hybrid DFT (HSE06) run on SrIr4Ga2Ge4, (001) film, about 9 Å thick (on the ordered crystal's own axes), with Pb for the outermost Ge (remark: doubtful: this k-mesh is coarse for a metal) finished: work function φ = 4.36 eV
MS2 run on niobium(IV) sulfide (space group P42/mnm, no. 136) finished: computed E_gap = 0.00 eV [lab value: NbS2 (2H, P63/mmc): band gap = 0 eV (a metal, no gap)]
r²SCAN+SOC run on Mg3HfTi2N6 (010) (space group C2/m, no. 12), 9.2 Å thick (remark: doubtful: it includes the strain energy of another functional's geometry) finished: surface energy = 2.52 J/m2
optB88-vdW run on SrSn2Se3, thin (010)-oriented layer, about 11 Å thick, orientation given in the ordered crystal's axes, with sulfur in place of the outermost selenium finished: E_vac − E_CBM = 3.40 eV
BEEF-vdW run on Hf2CuZn6 (10-10) (space group P-3m1, no. 164), 9.2 Å thick finished: DOS near EF (about ±0.2 eV) = 0.626 states/eV per atom
DFT (LDA) run on YCo2AlC (100) (space group Cmcm, no. 63), 5.7 Å thick finished: DOS near EF (about ±0.2 eV) = 0.785 states/eV per atom
hybrid DFT (HSE06) run on Ba2SrIn2As4 (space group C2/m) finished: volume = 30.3 Å^3/atom
MACE-MPA-0 (machine-learned potential) run on MnCo2Ni4Pt (space group Fmm2, no. 42) finished: K0 = 188 GPa
rVV10 run on aurous iodide (space group C2/m, no. 12), 2D form, 4-layer-thick film finished: E_vac − E_CBM = 3.68 eV
DFT (r2SCAN) run on Pd2Ag7 (space group P-31m), (10-10) surface, 4.3 Å film finished: computed E_gap = 0.00 eV
DFT (LDA) run on Sc4Sb2AsTe (space group P2/m, no. 10), Ga dopant on a Sc site (next to 2 As, 3 Sb and 1 Te), substitution level 1/16 finished: DOS near EF (about ±0.4 eV) = 0.320 states/eV per atom
DFT (r2SCAN) run on Sc2CuSe (space group Cmcm), (110) surface, 10.8 Å film finished: DOS near EF (about ±0.2 eV) = 0.699 states/eV per atom
r²SCAN+rVV10 run on BaRuO4 (space group P21/c, no. 14) finished: computed energy gap between occupied and unoccupied states = 0.885 eV
PET-OMat-S (machine-learned potential) run on Pd2AuSnSb (space group P3m1, no. 156), Al dopant on a Sn site, substitution level 1/6 finished: substitution energy E_sub = -0.66 eV
DFT (LDA) run on ZrTi5 (10-10) (space group P-62m, no. 189), 17.7 Å thick finished: DOS near EF (about ±0.2 eV) = 1.441 states/eV per atom
hybrid DFT (HSE06) run on Ga3Al2As3Sb2 (space group Imm2, no. 44), neutral native As interstitial, 30-atom simulation cell (remark: doubtful) finished: computed largest gap near EF = 0.365 eV, total magnetization of the cell = 1 μB